Crystal & Symmetry & Theory & 400–700 nm absorption cross section per volume of a sphere in water in the small-particle limit [μm²/μm³] & 700–1350 nm absorption cross section per volume of a sphere in water in the small-particle limit [μm²/μm³] \\
\hline
LaPd2In & Pmma & DFT-r2SCAN & 18 & 6.1 \\